Simulation summary

trigonal Ba3Ta2CrO9 [P-3m1, no. 164] was studied in hybrid DFT (HSE06) (remark: doubtful: it includes the strain energy of another functional's geometry), where its energy of formation equals -2.94 eV/atom.
Within DFT (r2SCAN), tetragonal SrNbNO2 [I4/mcm, no. 140] is found to have a shear modulus (Hill average) of 121.1 GPa, a Young's modulus (Hill average) of 298.5 GPa, an energy relative to the Ima2 structure of 61.20 meV/atom, a Poisson's ratio (Hill average) of 0.233 and a longitudinal speed of sound in a polycrystal of 7.759 km/s.
Within PET-MAD-S 1.6 (machine-learned potential), tetragonal Nb5Ge3 (under 10 GPa) is found to have a volume of 15.9 Å³/atom.
hexagonal LaLiGa [P6_3/mmc, no. 194] was studied in DFT (r2SCAN), where its volume equals 23.6 Å³/atom.
Within r2SCAN+D3(BJ), trigonal TaFeTe2 [P3m1, no. 156] (++− spin pattern) (remark: doubtful) is found to have a volume of 24.2 Å³/atom.
Within optB88-vdW, tetragonal SrMg2InGe [I4mm, no. 107] (under 4.5 GPa) is found to have a density of states within about 0.2 eV of the Fermi level of 0.250 states/eV per atom.
Within optB88-vdW, rhombohedral Cd2Zn2SSe3 [R3m, no. 160] is found to have a mean electron mass of 0.09 m_e.
tetragonal NaMgSb [P4/nmm, no. 129] (uniaxial strain ∥ [110]: +2%, transverse dimensions constant) was studied in DFT (PBEsol), where its hole mass (harmonic mean over directions) equals 0.392 m_e, its energy relative to the unstrained cell equals 1.181 meV/atom and its uniaxial stress, positive in tension equals 0.873 GPa.
Within PBEsol+DMFT, monoclinic InCr5S8 [C2/m, no. 12] is found to have a largest lasting moment of a d shell in the paramagnet of 2.995 μB and a largest instantaneous moment of a d shell of 3.231 μB.
triclinic Ta2O5 (ditantalum pentoxide) [P-1, no. 2] was studied in GLLB-SC, where its mean electron mass equals 0.98 m_e.
monoclinic SnGeSi2O8 [Pm, no. 6] (lattice fixed to that of TiGeSi2O8) was studied in evGW0@PBEsol, where its calculated smallest direct gap equals 5.644 eV.
Within HSEsol, W7Co6 [R-3m] (-1.2% biaxial strain in the (10-10) plane) is found to have a calculated band gap of 0.00 eV.